At the NEVPT2 level, Zn2TiON2 in Cmc21 shows a Co²⁺ ⁴A_2 → ⁴T_1(F) transition energy of 0.908 eV and an E(⁴T_1(P)) of Co²⁺ of 2.49 eV.